Computed values

HISS predicts that Ru on In's site in zinc-blende InP (F-43m) (net spin 0 μB at charge +1 and 1 μB at charge 0) has a total mass-weighted distortion ΔQ (+1/0) of 2.53 amu^½ Å and a largest single-atom relaxation between charge states +1 and 0 of 0.15 Å.
PBEsol on r2SCAN geometries predicts that Pd-for-Zr substitution in amorphous Zr41Si11N48 (arithmetic mean over sites) (remark: not checked against measurements; a learned potential made the glass; some hops differ from the host atom's; some hops don't start from their lowest state; sites were chosen for an easy hop of the host's atom) has a binding energy of the solute–V_Zr pair at neighbouring sites (positive = bound) of -0.78 eV.
r2SCAN with a full core hole gives an O atom (neighbours Ga at 1.88 Å (which has 4 O), Ga at 2.00 Å (5 O), In at 2.18 Å (5 O), In at 2.28 Å (5 O); 2.24 Å from the defect) at an O vacancy (charge 0; the missing O was bonded to 3 In; nearest metals In at 1.7 Å, In at 2.1 Å, In at 2.4 Å, Ga at 2.9 Å and Ga at 3.5 Å) in a-InGaZnO4 (cooling rate 3 K/ps) (broadening of 1 eV, energy axis shifted so the ZnO peak matches experiment) (remark: not checked against measurements; a learned potential made the glass) an absolute height of the 1st of 4 peaks in the oxygen K-edge absorption spectrum of 1.13 Mb, a cross section at the 2nd of 4 maxima in the O K-edge NEXAFS of 0.86 Mb, a σ_abs at the 3rd of 4 O K-edge peaks of 0.90 Mb and an O K-edge absorption cross section at the 4th of 4 peaks of 0.45 Mb.
rev-vdW-DF2 gives the reaction Al(CH3)2Cl* → Al(CH3)Cl* + CH3* on Al-terminated RuAl(100) precovered with 2.5 Me-amd per nm² (1.61 nm² cell, Me-amd: N,N'-dimethylacetamidinate) (remark: the layer rearranges into a higher form than its reference, and a lower one may exist) an aluminum-carbon distance in the activated complex (bond being broken) of 3.57 Å, an abs(ν_imag) at the TS, rigid slab of 192 cm⁻¹, a total net Bader charge of the adsorbed species in the TS geometry of -0.54 e and a ZPE difference between transition state and initial state of -0.04 eV.